Simulation summary

Crystal, Symmetry, Case, Theory, Electronic density of states near the Fermi level (within about 0.2 eV) [states/eV per atom]
(101̄0) AlPdTi surface, "P6₃/mmc, #194", 3.8 Å film, r2SCAN+SOC, 1.216